First-principles data

Bi$_6$TiO$_8$(PO$_4$)$_2$ in C2, No. 5 by r2SCAN with independent particles and HSE06's gap, where absorption reaches 1 per μm (remark: 0.35 eV above the gap) -> photon energy at which absorption reaches 1 per μm 4.50 eV
Sc$_6$NpO$_{12}$ in R$\bar{3}$, No. 148 by an independent-particle absorption spectrum (r2SCAN, shifted to HSE06's gap) (remark: 0.72 eV above the gap) -> photon energy at which absorption reaches 1 per μm 4.74 eV